Compound	Symmetry	Method	Result
Zn2MnN3	Cmc2_1	r2SCAN meta-GGA	distance to the next valence band of its spin 0.40 eV
Na2BiSnBr8	P2/m	r²SCAN+rVV10	distance to the next valence band of its spin 0.96 eV
Ba3PuRe2N8	P-3m1	r2SCAN meta-GGA	distance to the next valence band of its spin 0.03 eV
Na2SrV3O9	P2_1/c	r²SCAN+U	distance to the next valence band of its spin 0.00 eV
KNiAsO4·H2O	Pmn2_1	r²SCAN+U	distance to the next valence band of its spin 0.06 eV
Ag2FeNpO6	C2/m	r²SCAN+U	distance to the next valence band of its spin 0.09 eV
Rb2Er2PaS6	C2/m	r²SCAN+rVV10	distance to the next valence band of its spin 2.32 eV; distance to the valence top of the other spin 2.29 eV
Nd3NiGaS7	P6_3	r2SCAN meta-GGA	distance to the next valence band of its spin 0.00 eV
BaTm2NiO5	Immm	r²SCAN+U	distance to the next valence band of its spin 0.43 eV
CaMo2O4	Cmcm	r²SCAN+U	distance to the next valence band of its spin 0.04 eV
LiGaPaBr6	P-31c	r²SCAN+rVV10	distance to the next valence band of its spin 0.00 eV; distance to the valence top of the other spin 1.04 eV
CsKFeCl4	P21	r²SCAN+U+rVV10	distance to the next valence band of its spin 0.95 eV
CaIrO4	Pc	r2SCAN meta-GGA	distance to the next valence band of its spin 0.09 eV
CaCuV2O7	P2/c	r2SCAN meta-GGA	distance to the next valence band of its spin 0.00 eV
CaAlCmO4	I4mm	r2SCAN meta-GGA	distance to the next valence band of its spin 0.04 eV
C12H14Br2CuN2	P2_1/c	r²SCAN+rVV10	distance to the next valence band of its spin 0.00 eV
NbMo2O6	P4_2nm	r²SCAN+U	distance to the next valence band of its spin 0.57 eV
Rb2KPuBr6	P2_1/c	r²SCAN+rVV10	distance to the next valence band of its spin 0.00 eV; distance to the valence top of the other spin 1.93 eV
BaCaMnS3	Pnma	r2SCAN meta-GGA	distance to the next valence band of its spin 0.00 eV
Rb2Ni2PoO6	C2/m	r²SCAN+U	distance to the next valence band of its spin 0.00 eV
CaPdF5	Immm	r2SCAN meta-GGA	distance to the next valence band of its spin 1.50 eV
RbKPaBr6	P-31c	r²SCAN+rVV10	distance to the next valence band of its spin 0.00 eV; distance to the valence top of the other spin 2.39 eV
orthorhombic ilvaite (CaFe3Si2O8(OH))	-	r²SCAN+U	distance to the next valence band of its spin 0.00 eV
MnZrCl6	R-3	r²SCAN+U+rVV10	distance to the next valence band of its spin 0.02 eV